First-principles data

orthorhombic In6PSb5 (C222), +2.25% shear strain between [100] and [010] by PET-MAD-S 1.6+D3(BJ) (machine-learned potential) => strain-induced change in total energy 1.442 meV atom⁻¹, shear stress τ 0.639 GPa
CsRb2Ir3S6 (Cm), -2% biaxial strain in the (001) plane by GGA-PBEsol => strain-induced change in total energy 10.31 meV atom⁻¹, half-trace of the in-plane stress tensor (compression negative) -3.993 GPa
tetragonal magnesium silver indium selenide Mg2AgInSe4 (I-42m), +0.75% biaxial strain in the (100) plane by PET-OMat-S (machine-learned potential) => strain-induced change in total energy 0.383 meV atom⁻¹, half-trace of the in-plane stress tensor (compression negative) 0.289 GPa
trigonal sodium rhodium sulfide NaRhS2 (P-3m1), +2% uniaxial strain along [11-20] by GGA-PBEsol => strain-induced change in total energy 2.719 meV atom⁻¹, uniaxial stress (tension positive) 2.510 GPa